| formula | space group | case | functional | remark | result |
|---|---|---|---|---|---|
| GaCuOS | P3m1 | (11-20) facet, 6.9 Å slab | revPBE | doubtful | density of states within about 0.2 eV of the Fermi energy 0.195 states/eV per atom |
| AlCu | - | film with its surfaces parallel to the (110) planes, slab thickness of about 10 Å | r2SCAN meta-GGA | - | density of states within about 0.2 eV of the Fermi energy 0.304 states/eV per atom |
| Nb₃ZrC₄ | R-3m | - | r2SCAN meta-GGA | - | density of states within about 0.2 eV of the Fermi energy 0.314 states/eV per atom |
| IrMn₃ | P6₃/mmc | (0001) facet, 5.9 Å slab | r2SCAN meta-GGA | doubtful | density of states within about 0.2 eV of the Fermi energy 1.587 states/eV per atom |
| LuMg₃ | - | film with its surfaces parallel to the (111) planes, slab thickness of about 10 Å | DFT-LDA | - | density of states within about 0.2 eV of the Fermi energy 0.809 states/eV per atom |
| zinc oxide (ZnO) | - | film with its surfaces parallel to the (10-10) planes, thickness ~8 Å, Se replacing the outermost O atoms | DFT (PBEsol) | doubtful | density of states within about 0.2 eV of the Fermi energy 0.137 states/eV per atom |
| EuGe2-type CaSi2 | P-3m1 | (11-20) surface, 7.7 Å film | DFT-LDA | - | density of states within about 0.2 eV of the Fermi energy 0.376 states/eV per atom |
| WMo2 | Fmmm | (001) surface, 6.7 Å film | LDA (VWN) | - | density of states within about 0.2 eV of the Fermi energy 1.001 states/eV per atom |
| AcH2 | Fm-3m | (111) surface, 13.5 Å film | DFT (PBEsol) | - | density of states within about 0.2 eV of the Fermi energy 0.328 states/eV per atom |
| AgNi | P-6m2 | (11-20) facet, 6.7 Å slab | r2SCAN meta-GGA | doubtful | density of states within about 0.2 eV of the Fermi energy 0.684 states/eV per atom; maximum spin magnetic moment on a single atom 0.789 μB |
| ZrHfN₂ | R-3m | (10-10) facet, 3.7 Å slab | DFT (PBE) | - | density of states within about 0.2 eV of the Fermi energy 0.435 states/eV per atom |
| FeB-type hafnium monosilicide | - | (100) facet, 10.3 Å slab | DFT (PBE) | - | density of states within about 0.2 eV of the Fermi energy 0.510 states/eV per atom |
| Al₂Mg | P-3m1 | (0001) facet, 14.3 Å slab | DFT (PBE) | - | density of states within about 0.2 eV of the Fermi energy 0.412 states/eV per atom |
| Mo₃TaN₄ | - | film with its surfaces parallel to the (10-10) planes, thickness ~7 Å, C replacing the outermost N atoms | r²SCAN+D3(BJ)+SOC | - | density of states within about 0.2 eV of the Fermi energy 0.493 states/eV per atom |
| rock-salt HfN | Fm-3m | (001) surface, 6.8 Å film | r2SCAN meta-GGA | - | density of states within about 0.2 eV of the Fermi energy 0.308 states/eV per atom |
| IrW | - | film with its surfaces parallel to the (100) planes, slab thickness of about 11 Å | DFT (PBEsol) | - | density of states within about 0.2 eV of the Fermi energy 0.712 states/eV per atom |